First-principles data

Calculations on the (11$\bar{2}$0) TiMoN$_2$ surface [#187] (7.1 Å thick film) with PBEsol yield a surface energy σ of 2.95 J m-2.
Calculations on Hg$_{Ga}$ in zinc-blende GaN (on 1 of 16 sublattice sites) with PBE yield a substitution energy of 4.94 eV.